First-principles data

| crystal | space group | system | method | remark | result |
|---|---|---|---|---|---|
| C-type Dy2O3 | - | Sc_Dy center, 8a site, 6-fold coordinated by O, average neighbour distance 2.28 Å, with elemental reservoirs | hybrid DFT (HSE06) | a hybrid suits this metal reservoir poorly; the guest's 4f shell is frozen; not checked against measurements | E_form (E_F at midgap) -0.21 eV; favoured charge state with the Fermi energy at the middle of the band gap 0.00 e; defect formation energy of the 0 charge state for E_F at the valence band edge -0.21 eV |
| ordered Mg0.5Zn0.5Se | P-4m2, tetragonal | S_Se center, atomically ordered alloy, each species in equilibrium with its pure elemental phase | r2SCAN+rVV10 with HSE06 band edges | not checked against measurements | E_form (E_F at midgap) -0.28 eV; favoured charge state with the Fermi energy at the middle of the band gap 0.00 e |
| 1T-HfS2 | P-3m1, trigonal | K_i center, chemical potentials referenced to the elemental phases | r2SCAN+rVV10 with HSE06 band edges | a lower state may be missing; not converged with the cell's size; not checked against measurements | E_form (E_F at midgap) -1.09 eV; favoured charge state with the Fermi energy at the middle of the band gap 1 e |
| tetragonal TiPbO3 | P4mm, tetragonal | Au_Ti center, chemical potentials referenced to the elemental phases | rev-vdW-DF2 with HSE06 band edges | not checked against measurements | E_form (E_F at midgap) 9.11 eV; favoured charge state with the Fermi energy at the middle of the band gap -3 e |
| ordered AlSb0.125As0.875 | F-43m, cubic | Na_i center, atomically ordered alloy, each species in equilibrium with its pure elemental phase | hybrid DFT (HSE06) | a lower state may be missing; not checked against measurements | E_form (E_F at midgap) 0.69 eV; favoured charge state with the Fermi energy at the middle of the band gap 1 e; defect formation energy of the +1 charge state for E_F at the valence band edge -0.14 eV |
| alpha-As2Te3 | C2/m, monoclinic | Ir_As center, 4i lattice site bonded to 6 Te, mean bond length 2.87 Å, formation energies referenced to the elements in their standard phases | r2SCAN+rVV10 with HSE06 band edges | a lower state may be missing; not checked against measurements | E_form (E_F at midgap) -0.81 eV; favoured charge state with the Fermi energy at the middle of the band gap 0.00 e |
| ferroelectric Ta2Bi2SrO9 | - | N_O center, Wyckoff position 8b, coordinated by 1 Ta at an average distance of 1.89 Å, chemical potentials referenced to the elemental phases (Δμ_i = 0) | rev-vdW-DF2 with HSE06 band edges | not checked against measurements | E_form (E_F at midgap) 4.41 eV; favoured charge state with the Fermi energy at the middle of the band gap -1 e |
| ordered ZnSe0.25S0.75 | P-43m, cubic | As_Zn center, atomically ordered alloy, each species in equilibrium with its pure elemental phase | r2SCAN with HSE06 band edges | not checked against measurements | E_form (E_F at midgap) 3.35 eV; favoured charge state with the Fermi energy at the middle of the band gap 1 e |
| ordered In0.25Al0.75P | P-43m, cubic | Sn_P center, atomically ordered alloy, each species in equilibrium with its pure elemental phase | r2SCAN with HSE06 band edges | not checked against measurements | E_form (E_F at midgap) 3.04 eV; favoured charge state with the Fermi energy at the middle of the band gap -1 e |
| GaAl3P4 | P-43m | interstitial Au, an ordered alloy, with the pure elements as reservoirs | hybrid DFT (HSE06) | a lower state may be missing; not checked against measurements | E_form (E_F at midgap) 2.44 eV; favoured charge state with the Fermi energy at the middle of the band gap 1 e; defect formation energy of the +1 charge state for E_F at the valence band edge 1.29 eV; defect formation energy of the -1 charge state for E_F at the valence band edge 4.72 eV |
| zinc-blende AlP | F-43m, cubic | Pt_i center, chemical potentials referenced to the elemental phases | hybrid DFT (HSE06) | a lower state may be missing; a hybrid suits this metal reservoir poorly; not checked against measurements | E_form (E_F at midgap) 1.08 eV; favoured charge state with the Fermi energy at the middle of the band gap 0.00 e; defect formation energy of the +2 charge state for E_F at the valence band edge 0.47 eV; defect formation energy of the +1 charge state for E_F at the valence band edge 0.58 eV; defect formation energy of the 0 charge state for E_F at the valence band edge 1.08 eV |
| tetragonal Al$_{2}$AsSb | P$\bar{4}$m2 | substitutional bromine impurity at the arsenic site, ordered alloy, chemical potentials referenced to the elemental phases | r2SCAN+rVV10 with HSE06 band edges | not checked against measurements | E_form (E_F at midgap) 1.26 eV; favoured charge state with the Fermi energy at the middle of the band gap 2 e |
| zinc-blende CdTe | F-43m | interstitial K, with the pure elements as reservoirs | r2SCAN+rVV10 with HSE06 band edges | a lower state may be missing; not checked against measurements | E_form (E_F at midgap) -0.73 eV; favoured charge state with the Fermi energy at the middle of the band gap 1 e |
| yttrium aluminum garnet (Al5Y3O12) | - | Ca_Al center, 16a site, 6-fold coordinated by O, average neighbour distance 1.92 Å, with elemental reservoirs | rev-vdW-DF2 with HSE06 band edges | not converged with the cell's size; not checked against measurements | E_form (E_F at midgap) 2.08 eV; favoured charge state with the Fermi energy at the middle of the band gap -1 e |
| ScAl7N8 | Cm | interstitial Ar, an ordered alloy, with the pure elements as reservoirs | r2SCAN with HSE06 band edges | a lower state may be missing; not converged with the cell's size; not checked against measurements | E_form (E_F at midgap) 9.00 eV; favoured charge state with the Fermi energy at the middle of the band gap 0.00 e |
| ordered Ga0.5Al0.5Sb | P-4m2, tetragonal | Cd_Ga center, atomically ordered alloy, each species in equilibrium with its pure elemental phase | hybrid DFT (HSE06) | not checked against measurements | E_form (E_F at midgap) 0.55 eV; favoured charge state with the Fermi energy at the middle of the band gap -1 e; defect formation energy of the 0 charge state for E_F at the valence band edge 0.94 eV; defect formation energy of the -1 charge state for E_F at the valence band edge 1.10 eV |
| stibnite Sb2S3 | Pnma, orthorhombic | F_i center, chemical potentials referenced to the elemental phases | r2SCAN+rVV10 with HSE06 band edges | a lower state may be missing; not checked against measurements | E_form (E_F at midgap) -2.66 eV; favoured charge state with the Fermi energy at the middle of the band gap -1 e |
| cristobalite-like GeSe2 | I-42d | Ir on Ge's site, with the pure elements as reservoirs | hybrid DFT (HSE06) | a hybrid suits this metal reservoir poorly; not checked against measurements | E_form (E_F at midgap) 1.80 eV; favoured charge state with the Fermi energy at the middle of the band gap -1 e; defect formation energy of the +1 charge state for E_F at the valence band edge 1.23 eV; defect formation energy of the 0 charge state for E_F at the valence band edge 1.84 eV; defect formation energy of the -1 charge state for E_F at the valence band edge 3.03 eV; defect formation energy of the -3 charge state for E_F at the valence band edge 6.97 eV |
| bixbyite La2O3 | - | Pd_i center, chemical potentials referenced to the elemental phases | r2SCAN with HSE06 band edges | a lower state may be missing; not checked against measurements | E_form (E_F at midgap) 2.21 eV; favoured charge state with the Fermi energy at the middle of the band gap 0.00 e |
| tetragonal GeO2 | - | Rh_Ge center, chemical potentials referenced to the elemental phases | hybrid DFT (HSE06) | a hybrid suits this metal reservoir poorly; not checked against measurements | E_form (E_F at midgap) 2.92 eV; favoured charge state with the Fermi energy at the middle of the band gap 0.00 e; defect formation energy of the +1 charge state for E_F at the valence band edge 2.25 eV; defect formation energy of the 0 charge state for E_F at the valence band edge 2.92 eV; defect formation energy of the -1 charge state for E_F at the valence band edge 4.85 eV |
| tausonite (TiSrO3) | - | Pd_Sr center, chemical potentials referenced to the elemental phases | hybrid DFT (HSE06) | a hybrid suits this metal reservoir poorly; not checked against measurements | E_form (E_F at midgap) 6.85 eV; favoured charge state with the Fermi energy at the middle of the band gap 0.00 e; defect formation energy of the +2 charge state for E_F at the valence band edge 4.79 eV; defect formation energy of the +1 charge state for E_F at the valence band edge 5.74 eV; defect formation energy of the 0 charge state for E_F at the valence band edge 6.85 eV; defect formation energy of the -1 charge state for E_F at the valence band edge 9.59 eV |
| ordered Mg0.75Cd0.25Te | P-43m, cubic | Re_Cd center, atomically ordered alloy, each species in equilibrium with its pure elemental phase | hybrid DFT (HSE06) | a hybrid suits this metal reservoir poorly; not checked against measurements | E_form (E_F at midgap) 4.18 eV; favoured charge state with the Fermi energy at the middle of the band gap 0.00 e; defect formation energy of the +2 charge state for E_F at the valence band edge 2.92 eV; defect formation energy of the +1 charge state for E_F at the valence band edge 3.28 eV; defect formation energy of the 0 charge state for E_F at the valence band edge 4.18 eV |
| ordered Mg0.25Zn0.75Se | P-43m, cubic | Gd_Mg center, atomically ordered alloy, each species in equilibrium with its pure elemental phase | hybrid DFT (HSE06) | the guest's 4f shell is frozen; not checked against measurements | E_form (E_F at midgap) -0.82 eV; favoured charge state with the Fermi energy at the middle of the band gap 1 e; defect formation energy of the +1 charge state for E_F at the valence band edge -2.14 eV |
| wurtzite CdS | P63mc, hexagonal | Se_S center, chemical potentials referenced to the elemental phases | rev-vdW-DF2 with HSE06 band edges | not checked against measurements | E_form (E_F at midgap) 0.22 eV; favoured charge state with the Fermi energy at the middle of the band gap 0.00 e |
| PbZrO3 | Pbam | Br on O's site, on the 4f site with 2 Zr neighbours at a mean 2.05 Å, with the pure elements as reservoirs | hybrid DFT (HSE06) | a lower state may be missing; not checked against measurements | E_form (E_F at midgap) 3.14 eV; favoured charge state with the Fermi energy at the middle of the band gap 1 e; defect formation energy of the +1 charge state for E_F at the valence band edge 1.18 eV; defect formation energy of the -1 charge state for E_F at the valence band edge 8.38 eV |
| ordered In0.5Al0.5P | P-4m2, tetragonal | I_P center, chemical potentials referenced to the elemental phases | rev-vdW-DF2 with HSE06 band edges | not checked against measurements | E_form (E_F at midgap) 1.88 eV; favoured charge state with the Fermi energy at the middle of the band gap 2 e |
| ordered GeSe0.75S0.25 | P-1, triclinic | Sc_Ge center, ordered alloy, Wyckoff position 2i, coordination 1 S + 2 Se, d_avg = 2.53 Å, Δμ = 0 relative to the pure elements | hybrid DFT (HSE06) | a hybrid suits this metal reservoir poorly; not checked against measurements | E_form (E_F at midgap) -2.95 eV; favoured charge state with the Fermi energy at the middle of the band gap 1 e; defect formation energy of the +1 charge state for E_F at the valence band edge -3.68 eV; defect formation energy of the 0 charge state for E_F at the valence band edge -2.44 eV |
| c-BP | - | Au_i center, chemical potentials referenced to the elemental phases | hybrid DFT (HSE06) | a lower state may be missing; not checked against measurements | E_form (E_F at midgap) 8.82 eV; favoured charge state with the Fermi energy at the middle of the band gap 1 e; defect formation energy of the +1 charge state for E_F at the valence band edge 7.84 eV; defect formation energy of the 0 charge state for E_F at the valence band edge 9.29 eV |
| Zn2SnO4 | P4122 | Ti on Zn's site, on the 4a site with 6 O neighbours at a mean 2.13 Å, with the pure elements as reservoirs | hybrid DFT (HSE06) | a hybrid suits this metal reservoir poorly; not checked against measurements | E_form (E_F at midgap) -5.74 eV; favoured charge state with the Fermi energy at the middle of the band gap 2 e; defect formation energy of the +2 charge state for E_F at the valence band edge -9.05 eV; defect formation energy of the +1 charge state for E_F at the valence band edge -6.27 eV |
| Al2MgO4 spinel | - | Ta_i center, chemical potentials referenced to the elemental phases | hybrid DFT (HSE06) | a lower state may be missing; a hybrid suits this metal reservoir poorly; not checked against measurements | E_form (E_F at midgap) 6.25 eV; favoured charge state with the Fermi energy at the middle of the band gap 4 e; defect formation energy of the +4 charge state for E_F at the valence band edge -8.12 eV; defect formation energy of the +3 charge state for E_F at the valence band edge -4.52 eV; defect formation energy of the +2 charge state for E_F at the valence band edge 0.32 eV; defect formation energy of the +1 charge state for E_F at the valence band edge 5.99 eV |
| ordered Mg0.125Zn0.875Se | F-43m, cubic | C_Mg center, atomically ordered alloy, each species in equilibrium with its pure elemental phase | r2SCAN with HSE06 band edges | not checked against measurements | E_form (E_F at midgap) 7.70 eV; favoured charge state with the Fermi energy at the middle of the band gap 1 e |
| ordered Ga0.75Al0.25P | P-43m, cubic | Ta_i center, atomically ordered alloy, each species in equilibrium with its pure elemental phase | hybrid DFT (HSE06) | a lower state may be missing; a hybrid suits this metal reservoir poorly; not checked against measurements | E_form (E_F at midgap) 3.93 eV; favoured charge state with the Fermi energy at the middle of the band gap 1 e; defect formation energy of the +2 charge state for E_F at the valence band edge 1.75 eV; defect formation energy of the +1 charge state for E_F at the valence band edge 2.79 eV; defect formation energy of the 0 charge state for E_F at the valence band edge 4.33 eV; defect formation energy of the -1 charge state for E_F at the valence band edge 6.38 eV |